DFT results

TASK gives GaAlLi2SeTe3 [P1, #1] a hole effective mass (harmonic mean over directions) of 0.523 m_0. rev-vdW-DF2 predicts that InAlGa2TeSeS2 [Cm, #8] has a hole effective mass (harmonic mean over directions) of 0.336 m_0 and an excess enthalpy over a mechanical mixture of P3m1 Ga2AlInSe2S2 and P3m1 Ga2AlInTe2S2 of 1.845 meV/atom. rVV10 predicts that ordered ZnTe0.25Se0.75 [R-3m, #166] has a hole effective mass (harmonic mean over directions) of 0.396 m_0, a Voigt–Reuss–Hill shear modulus of 15.23 GPa, a VRH-averaged elastic modulus E of 38.70 GPa, an elastic stiffness c11 of 83.40 GPa, an elastic stiffness c12 of 28.81 GPa and an elastic stiffness c13 of 10.08 GPa. r²SCAN+D3(BJ)+SOC gives PtSn2S6 [C2/m, #12] a hole effective mass (harmonic mean over directions) of 0.739 m_0. r²SCAN+D3(BJ) gives ScSb5Se6Te3 [Cm, #8] a hole effective mass (harmonic mean over directions) of 0.266 m_0. r2SCAN predicts that zinc-blende cadmium(II) selenide has a hole effective mass (harmonic mean over directions) of 0.232 m_0. As measured, CdSe (P63mc) has a hole mass of 0.6 m_e (density-of-states). r²SCAN+D3(BJ) gives In2SeS4 [C2/m, #12] a hole effective mass (harmonic mean over directions) of 1.130 m_0. r²SCAN+SOC gives CsIF [I4/mmm, #139] a hole effective mass (harmonic mean over directions) of 1.698 m_0. WC predicts that Bi2CaF8 [I4/mmm, #139] (remark: doubtful) has a hole effective mass (harmonic mean over directions) of 2.322 m_0. PBEsol predicts that Al4P2AsSb [P3m1, #156] has a hole effective mass (harmonic mean over directions) of 0.278 m_0, a Voigt–Reuss–Hill shear modulus of 37.10 GPa, a VRH-averaged elastic modulus E of 95.00 GPa, an elastic stiffness c11 of 126.7 GPa and an elastic stiffness c12 of 48.91 GPa. mBEEF gives PbZr2Sr2BaO9 [P3m1, #156] a hole effective mass (harmonic mean over directions) of 1.369 m_0. PBEsol predicts that Zn3CdMgTe5 [Imm2, #44] has a hole effective mass (harmonic mean over directions) of 0.241 m_0, a Voigt–Reuss–Hill shear modulus of 18.07 GPa, a VRH-averaged elastic modulus E of 47.83 GPa, a Poisson's ratio (Hill) of 0.323 and a polycrystalline longitudinal sound velocity of 3.597 km s⁻¹. BLYP gives CdPb2SeTe2 [P3m1, #156] a hole effective mass (harmonic mean over directions) of 0.634 m_0. AM05 gives Cd3MgS2Se2 [R3m, #160] a hole effective mass (harmonic mean over directions) of 0.317 m_0. HSE06 predicts that Rb2Na2Cu2SbP [Pm] has a hole effective mass (harmonic mean over directions) of 0.412 m_0. vdW-DF-C09 predicts that RbLi2InCl6 [R-3] (remark: doubtful) has a hole effective mass (harmonic mean over directions) of 1.753 m_0.